First-principles data

[B2GP-PLYP-D3(BJ)//ωB97X-D3(BJ)] gas-phase dissociative electron attachment e⁻ + Mn(MeCp)(CO)2 → Mn(CO)2 + MeCp⁻ (remark: not checked against measurements; a ground state's spin is unsure; spin-contaminated): thermodynamic threshold energy at 0 K = 2.15 eV
[r²SCAN-D4//ωB97X-D3(BJ)] the gas-phase dissociative electron attachment e⁻ + ZrCl(NMe2)2 → ZrCl(NMe2)⁻ + NMe2 (remark: not checked against measurements): thermodynamic threshold energy at 0 K = 3.12 eV
[PBE0-D3(BJ)//ωB97X-D3(BJ)] the gas-phase dissociative ionization e⁻ + WSCl4 → WCl4⁺ + S + 2 e⁻ (remark: not checked against measurements): thermodynamic threshold energy at 0 K = 12.09 eV
[ωB97M-V//ωB97X-D3(BJ)] H⁻ production by DEA to gas-phase WHF with WF as the neutral fragment (remark: not checked against measurements): thermodynamic threshold energy at 0 K = 2.36 eV
[B2GP-PLYP-D3(BJ)//ωB97X-D3(BJ)] electron-impact cracking of SnH2(CF3) gas to SnH(CF3)⁺ + H + 2e⁻ (remark: not checked against measurements): thermodynamic threshold energy at 0 K = 10.79 eV
[PBE0-D3(BJ)//ωB97X-D3(BJ)] gas-phase dissociative electron attachment e⁻ + AsCl2(OtBu) → AsCl(OtBu)⁻ + Cl (remark: not checked against measurements): thermodynamic threshold energy at 0 K = 2.03 eV
[r²SCAN-D4//ωB97X-D3(BJ)] gas-phase dissociative ionization e⁻ + BCl3(OMe2) → BCl2(OMe2)⁺ + Cl + 2 e⁻ (remark: not checked against measurements): thermodynamic threshold energy at 0 K = 10.12 eV
[r²SCAN-D4//ωB97X-D3(BJ)] Cl⁻ production by DEA to gas-phase YCl2 with YCl as the neutral fragment (remark: not checked against measurements): thermodynamic threshold energy at 0 K = 1.81 eV